Calculations on trigonal Ba$_{2}$Pt$_{4}$InSn [P$\bar{3}$m1] with r2SCAN yield a density of states within about 0.4 eV of the Fermi energy of 0.418 states/eV per atom. Calculations on MnAu7In2Sb2 [I4/mmm] with TM (remark: not the ground state) yield a density of states within about 0.4 eV of the Fermi energy of 0.434 states/eV per atom, a spin polarization around the Fermi energy of -8.53 % and a largest local spin magnetic moment μ$_{spin}$ of 4.166 Bohr magnetons. With PBEsol, we obtain for neutral $\mathrm{Si_{Co}}$ in ThCr2Si2-type LaCo$_{2}$Si$_{2}$ (25-atom cell) a density of states within about 0.4 eV of the Fermi energy of 0.717 states/eV per atom. Calculations on Se substituting for N (site 2 of 5) in Hf3ZrTiN5 [R3m] (1 in 20) with r2SCAN yield a density of states within about 0.4 eV of the Fermi energy of 0.329 states/eV per atom. With r²SCAN+rVV10+SOC, we obtain for $\mathrm{Te_{Bi}}$ in hexagonal SrCuBi [P$\bar{6}$m2] (1 in 8) a density of states within about 0.4 eV of the Fermi energy of 0.262 states/eV per atom. With GAM, we obtain for neutral $\mathrm{V_{Zn}}$ (11-fold site) in rhombohedral Sr$_{2}$Ca$_{2}$Zn$_{3}$ [R$\bar{3}$m] (28-atom cell) a density of states within about 0.4 eV of the Fermi energy of 0.850 states/eV per atom. Calculations on Pb substituting for In in MgInVO4 [Imma] (1 in 4) with PBEsol yield a density of states within about 0.4 eV of the Fermi energy of 0.345 states/eV per atom, a spin polarization around the Fermi energy of 98.33 %, a total magnetization of the cell of 7 Bohr magnetons and a largest local spin magnetic moment μ$_{spin}$ of 1.638 Bohr magnetons. Calculations on trigonal LaAlPb$_{2}$ [P$\bar{3}$m1] with PBEsol+SOC yield a density of states within about 0.4 eV of the Fermi energy of 0.558 states/eV per atom. With rMS-RPBEl, we obtain for tetragonal CaScSe$_{2}$ [P4/nmm] a density of states within about 0.4 eV of the Fermi energy of 0.377 states/eV per atom. With PBEsol, we obtain for neutral $\mathrm{V_{C}}$ in monoclinic Sn$_{2}$Si$_{5}$C [Pm] (32-atom cell) a density of states within about 0.4 eV of the Fermi energy of 0.231 states/eV per atom. With optB88-vdW, we obtain for $\mathrm{Se_{S}}$ (4-fold site) in rhombohedral Rh$_{3}$S$_{8}$ [R$\bar{3}$] (1 in 24) a density of states within about 0.4 eV of the Fermi energy of 0.343 states/eV per atom. Calculations on $\mathrm{Co_{Pd}}$ (6-fold site) in orthorhombic Pd$_{2}$Ge$_{3}$ [Pnma] (6.25% Co) with HSE06 yield a density of states within about 0.4 eV of the Fermi energy of 0.202 states/eV per atom. Calculations on $\mathrm{Cl_{S}}$ (site 5 of 7) in monoclinic TaW$_{3}$S$_{7}$Se [Pm] (1 in 28) with TASK yield a density of states within about 0.4 eV of the Fermi energy of 0.173 states/eV per atom. With r²SCAN+D3(BJ), we obtain for $\mathrm{Sn_{Pt}}$ in rhombohedral PtTe [R$\bar{3}$m] (25% Sn) a density of states within about 0.4 eV of the Fermi energy of 0.540 states/eV per atom. Calculations on tetragonal MnFeNi$_{6}$ [P4/mmm] with PBEsol yield a density of states within about 0.4 eV of the Fermi energy of 0.862 states/eV per atom, a spin polarization around the Fermi energy of -15.66 % and a largest local spin magnetic moment μ$_{spin}$ of 3.207 Bohr magnetons. Calculations on monteponite (CdO) with TASK (remark: doubtful: the average over energy may be far from the value at the Fermi level itself, and can even change the other way) yield a density of states within about 0.4 eV of the Fermi energy of 0.034 states/eV per atom.